Simulation summary

compound	space group	theory	result
Ba-Pt-Ag compound Ba₂PtAg₂	C2/m	DFT (r2SCAN)	C_abs/V of a small sphere in water (400–700 nm) 22 μm²/μm³; C_abs/V of a small sphere in water (700–1350 nm) 8.6 μm²/μm³
Ca-Mg-Pd compound Ca₃Mg₉Pd₂	Immm	DFT (r2SCAN)	average atomic basin volume of calcium from Bader analysis 16.6 Å³; average atomic basin volume of magnesium from Bader analysis 19.9 Å³; average atomic basin volume of palladium from Bader analysis 54.9 Å³
Nb-Pd-Pt compound NbPd₅Pt₆	Immm	DFT (r2SCAN)	K_0 232 GPa
Nb-Ni compound Nb₅Ni	Cmmm	DFT (r2SCAN)	average Nb Bader charge 0.19 e; average Ni Bader charge -0.94 e
Na₂CeSbS₄	P2/m	DFT (r2SCAN)	magnetization M 0.0 μ_B/atom
Sr2HfRuO6	Fm-3m	DFT (r2SCAN)	imaginary part of the interband dielectric function at 3 eV 1.3; imaginary part of the interband dielectric function at 5 eV 0.67
ZrCo4Al	F-43m	DFT (r2SCAN)	volume 13 A^3/atom
Cs2YMg3F12	R-3m	DFT (r2SCAN)	average atomic basin volume of cesium from Bader analysis 39.4 Å³; average atomic basin volume of yttrium from Bader analysis 12.2 Å³; average atomic basin volume of magnesium from Bader analysis 4.3 Å³; average atomic basin volume of fluorine from Bader analysis 16.2 Å³
Ba-Ca-Ag-In compound BaCa₂Ag₂In₂	R-3m	DFT (r2SCAN)	DOS at the Fermi level 0.93 per eV per atom
Ta3Pd	Cmmm	DFT (r2SCAN)	shear modulus 59.0 GPa; E-modulus 162 GPa; lateral contraction ratio ν 0.37; mass density 15.8 g/cc; bulk modulus under hydrostatic loading 207 GPa; elastic anisotropy (universal index) 1.1
C₁₆H₂₁NO₂	P2₁	r²SCAN+rVV10 shifted to the HSE06 gap	n(0) 1.67; ion-clamped dielectric constant 2.78; refractive index n (λ = 589 nm) 1.69; static electronic birefringence 0.138; Δn(589 nm) 0.152; reciprocal dispersive power 40
Mn₂IrBr₈ (manganese iridium bromide)	C2/m	r²SCAN+U+rVV10	nearest-neighbour Ir–Br distance 2.47 angstrom; nearest-neighbour Mn–Br distance 2.58 angstrom